DFT results

glassy InGaZnO4, Ga atom (bonded to 4 O; 3.81 Å from the defect) at an O vacancy holding one H (charge -1; as H on metal; the missing O was bonded to 3 In and 1 Ga; nearest metals In at 1.6 Å, In at 1.8 Å, In at 2.2 Å, Zn at 3.5 Å and Ga at 3.6 Å) / LAK on r²SCAN geometries (remark: such values missed their lab check; a learned potential made the glass; metals trap two of the electrons, and in HSE06 such forms are almost never as stable as charge +1; the sign means little, as η is near 1) / quadrupole coupling C_Q of ⁷¹Ga -15.0 MHz